- Ni3Si4 (No. 166), element: Ni: r²SCAN, harmonic one-dimensional root-mean-square displacement of nickel at 298 K from r2SCAN 0.073 angstrom